Simulation summary

Crystal; Space group; System; Method; Remark; Formation energy in the +2 charge state with the Fermi level at the valence band maximum [eV]; Formation energy in the +1 charge state with the Fermi level at the valence band maximum [eV]; Formation energy in the 0 charge state with the Fermi level at the valence band maximum [eV]
cerussite (PbCO₃); Pnma; O vacancy (V_O), site 8d at 0.09 0.04 0.82, in the growth that favours it most; r²SCAN with HSE06 band edges; further charges may be stable; -3.04; -0.37; 2.05